We ran r2SCAN+rVV10 on a surface Si atom (bonded to Si and 2 Ge, and to C of the adsorbate; 1.5 Å below the adsorbate-free surface's top heavy atom) beside reacted AlEt3 (split into C4H11AlO (with OH from the slab, with no bond to the surface) and C2H5 (on Si)) on Si0.5Ge0.5(100) with every Si–Ge dimer saturated by OH (on Si) and H (on Ge), adjacent dimers in a row oppositely oriented (coverage 0.82 × 10¹⁴ cm⁻²) (remark: one random arrangement of the alloy; other products may be lower) and found that its bond length Si-Si is 2.37 Å, its shortest bond length Si-Ge is 2.41 Å, its longest bond length Si-Ge is 2.45 Å and its bond length Si-C (to the adsorbate) is 1.91 Å.
When a surface Si atom (bonded to 3 Si, and to Si of the adsorbate; 1.1 Å below the adsorbate-free surface's top heavy atom) beside reacted SiCl4 (split into Cl3Si (on Si) and Cl (on Si)) on bare Si(111), with adatoms and rest atoms (2×2) (coverage 0.65 per nm²) is calculated with r2SCAN+rVV10 (remark: the real surface's full reconstruction is left out; other products may be lower), the bond length Si-Si is 2.34 Å and the bond length Si-Si (to the adsorbate) is 2.34 Å.